orthorhombic MnZr3O [Cmcm, No. 63]; r2SCAN; K_0 163 GPa
hexagonal Nb2Mo3N5 [P-6m2, No. 187]; PET-OMat-S (machine-learned potential); K_0 330 GPa
rhombohedral Ba2AsBr [R-3m, No. 166]; PBEsol; K_0 28 GPa
cubic MgScIr4 [F-43m, No. 216]; r2SCAN; K_0 226 GPa
orthorhombic PbO (plumbous oxide) [Pmn21, No. 31]; r2SCAN+rVV10; K_0 28 GPa; vs expt.: PbO (massicot, Pbcm): bulk modulus 22.7 GPa (single crystal, isothermal, single-crystal XRD compression)
rhombohedral NbCo3 [R-3m, No. 166]; MACE-MPA-0 (machine-learned potential); K_0 234 GPa
trigonal InAl4BAs6 [P3m1, No. 156]; PET-MAD-S 1.6 (machine-learned potential); K_0 70 GPa
cubic LiHfIrSi [F-43m, No. 216]; MACE-MPA-0 (machine-learned potential); K_0 208 GPa
rhombohedral Hg2Zn2SSe3 [R3m, No. 160]; PET-OMAD-S (machine-learned potential); K_0 56 GPa
rhombohedral SbRhF6 [R-3, No. 148]; SevenNet-l3i5 (machine-learned potential); K_0 21 GPa
monoclinic Co3NiAl2 [Cm, No. 8]; MACE-MPA-0 (machine-learned potential); K_0 162 GPa
monoclinic TiMo [C2/m, No. 12]; r2SCAN; K_0 175 GPa
HgMg3S3Te [R3m]; PBEsol; K_0 51 GPa
cubic BeCu3S4 [P-43m, No. 215]; HSE06; K_0 87 GPa
trigonal Sn5Ge6C [P3m1, No. 156]; PET-OMAD-S (machine-learned potential); K_0 53 GPa
MnGeN2 [R-3m]; SevenNet-l3i5 (machine-learned potential) (remark: not the ground state); K_0 110 GPa
orthorhombic BeHgGe2P4 [Aem2, No. 39]; PET-MAD-S 1.6 (machine-learned potential); K_0 76 GPa
RbMgSb [P4/nmm]; PET-OMAD-S (machine-learned potential); K_0 21 GPa
cubic Ba2MgSeO6 [Fm-3m, No. 225]; MACE-MPA-0 (machine-learned potential); K_0 119 GPa
monoclinic La3Ru2Pb3 [C2/m, No. 12]; PET-OMat-S (machine-learned potential); K_0 62 GPa
rhombohedral PtCo3Ni [R3m, No. 160]; EAM (force field); K_0 182 GPa
monoclinic Na2HgSnSSe3 [Cm, No. 8]; PBEsol; K_0 27 GPa
hexagonal BaSb [P-62m, No. 189]; PBEsol; K_0 31 GPa
cubic LiYNiSn [F-43m, No. 216]; PET-OMat-S (machine-learned potential); K_0 82 GPa